Computed values

Task: estimate the r2SCAN meta-GGA result for the (0001) facet of RuCu$_{2}$Al$_{6}$ [P$\bar{3}$m1, trigonal] (10.2 Å slab).
Answer: mean distance to the nearest neighbour 2.447 Å, distance between the film's outermost nuclei 7.902 Å and shortest distance between two atoms 2.398 Å

Q: What does HSE06 hybrid DFT give for the (101) facet of NiCuIn$_{4}$ [P4/mmm, tetragonal] (10.7 Å slab) (remark: doubtful: it includes the strain energy of another functional's geometry)?
A: The surface energy is 0.91 J/m2.

Task: estimate the DFT (PBEsol) result for the (110) surface of RhAsS [P213] (8.1 Å film) (remark: doubtful).
Answer: work function 4.46 eV

Q: What does rev-vdW-DF2 give for Bi$_{2}$InSbSTe$_{5}$ [Pm, monoclinic] (remark: doubtful: the cell and its end members may not have kept one structure)?
A: The energy of mixing from Bi2Sb2STe5 and Bi2In2STe5 in the P2/m structure is -5.705 meV/atom.

Task: estimate the HSE06 hybrid DFT result for a neutral silver-site vacancy in AgCu$_{7}$ [P2/m, monoclinic] (32-atom cell, Cu-rich growth conditions) (remark: doubtful: it includes the strain energy of another functional's geometry).
Answer: defect formation energy 0.72 eV

Task: estimate the r2SCAN meta-GGA result for a neutral Si vacancy (next to 1 Ge and 3 Si) in SnGeSi14 [I-4m2] (32-atom cell, from the pure elements).
Answer: defect formation energy 3.53 eV

Task: estimate the MS1 result for a neutral O interstitial in BaSr2O [Fd-3m] (32-atom cell, from the pure elements) (remark: doubtful: it includes the strain energy of another functional's geometry).
Answer: defect formation energy -5.69 eV

Task: estimate the r2SCAN meta-GGA result for a germanium atom occupying a boron lattice site in SrCu$_{2}$B$_{2}$O$_{6}$ [I4/mcm, tetragonal] (substitution level 1/8) (remark: not the ground state; doubtful: two programs disagree under PBEsol).
Answer: net spin moment of the cell 9 μB

Q: What does HSE06 hybrid DFT give for a neutral Sn vacancy in AgAu3Sn [C2/c] (30-atom cell)?
A: The density of states within about 0.4 eV of the Fermi level is 0.253 states/eV per atom.

Task: estimate the MACE-MPA-0 (machine-learned potential) result for Co3Ag2Cu2 [I4mm].
Answer: lowest optical phonon at the zone centre (negative if imaginary) 63.56 cm⁻¹

Q: What does r2SCAN meta-GGA give for Mg$_{4}$In$_{2}$AsPN$_{8}$ [Pm, monoclinic]?
A: The shear modulus (Hill average) is 79.65 GPa, the Young's modulus (Hill average) is 203.5 GPa, the energy of mixing from Mg2InPN4 and Mg2InAsN4 in the Pmn21 structure is 4.419 meV/atom, the Poisson's ratio (Hill average) is 0.277, the longitudinal speed of sound in a polycrystal is 7.503 km/s and the transverse speed of sound in a polycrystal is 4.165 km/s.

Task: estimate the PBEsol+SOC result for a rhenium atom occupying a platinum lattice site in 1T-PtSe$_{2}$ [P$\bar{3}$m1, trigonal] (substitution level 1/9).
Answer: density of states within about 0.4 eV of the Fermi level 0.335 states/eV per atom, net spin moment of the cell 1.849 μB, largest spin moment on one atom 1.242 μB and largest orbital moment on one atom, in size 0.116 μB

Task: estimate the HSE06 hybrid DFT result for a lithium atom occupying a copper lattice site (site 1 of 2) in enargite-type Cu$_{3}$SbS$_{4}$ (substitution level 1/12).
Answer: density of states within about 0.4 eV of the Fermi level 0.004 states/eV per atom

Task: estimate the r2SCAN meta-GGA result for a bromine atom occupying a chlorine lattice site (site 1 of 2) in Rb$_{2}$ReFCl$_{5}$ [I4mm, tetragonal] (substitution level 1/20).
Answer: net spin moment of the cell 12 μB and largest spin moment on one atom 1.627 μB

Q: What does AM05 give for Bi substituting for W in δ-WN [P-6m2] (1 in 18)?
A: The density of states within about 0.4 eV of the Fermi level is 0.393 states/eV per atom.

Task: estimate the r2SCAN meta-GGA result for Bi substituting for Ge (next to 3 Ge and 1 Si) in SiGe [Cmc21] (1 in 18).
Answer: substitution energy 1.34 eV